DFT results

According to HSE06 with r²SCAN's spin-orbit shift, 1L-BiOBr/1L-MgAl₂Se₄ has a calculated bandgap of MgAl₂Se₄ of 2.101 eV and a calculated bandgap of BiOBr of 3.083 eV.